{"compound": "S3 Sb4 Se1 Te2", "space_group": "Pm, monoclinic", "method": "DFT-LDA", "V/N [Å3/atom]": 26.3}
{"compound": "Ge1 O4 Si1", "space_group": "P-42_1m, tetragonal", "system": "neutral oxygen monovacancy (next to 1 Ge and 2 Si), 24-atom simulation cell", "method": "DFT (PBE)", "calculated widest gap in the density of states around EF [eV]": 2.449, "calculated HOMO-LUMO gap [eV]": 2.449}
{"compound": "Hf2Zr2CN3", "space_group": "R3m", "system": "(11-20) surface, 4.8 Å film", "method": "DFT (PBEsol)", "E_surf [J/m²]": 3.27}
{"compound": "(001) wolframite-type zinc tungstate surface", "system": "film thickness 7.5 Å", "method": "HSE06@PBE", "E_vac − E_VBM [eV]": 8.79}
{"compound": "S9 Se1 Sn5", "space_group": "Cm, monoclinic", "method": "DFT-LDA", "calculated band gap [eV]": 0.93}
{"compound": "(010) C1 Ge2 Si2 Sn1 surface", "space_group": "Imm2, orthorhombic", "system": "film thickness 3.8 Å", "method": "DFT (PBEsol)", "average DOS within approximately ±0.2 eV of the Fermi level [states/eV per atom]": 0.409}
{"compound": "γ-CuTi-type TiAg", "system": "palladium on the silver site, substituted fraction x = 1/16", "method": "DFT (PBEsol)", "lattice parameter a [Å]": 2.866, "unit-cell parameter c [Å]": 8.039, "average of the 12 shortest interatomic distances from the doping site [Å]": 2.861, "change in average atomic volume [%]": -0.496}
{"compound": "Ge1 O8 Sn3", "space_group": "Immm, orthorhombic", "system": "bismuth on the tin site (site 2 of 2), substituted fraction x = 1/6", "method": "DFT-LDA", "lattice parameter a [Å]": 6.321, "lattice parameter b [Å]": 6.626, "unit-cell parameter c [Å]": 6.652, "average of the 6 shortest interatomic distances from the doping site [Å]": 2.153, "change in average atomic volume [%]": 3.290}